Calculated properties

When a Si atom (bonded to 3 Si at 2.34 to 2.40 Å; 3.5 Å from the defect's centre; 7.6 Å into the Si from the interface) at a Si vacancy (charge -1; spin moment 1 μB; 7.7 Å into the Si from the interface) in a stack of SiO2/Si(001) stack compressed biaxially by 1.5% is calculated with hybrid DFT (HSE06) (remark: one small model of the interface), the ground-state intrinsic atomic orbital charge q_IAO of Si is -0.13 e.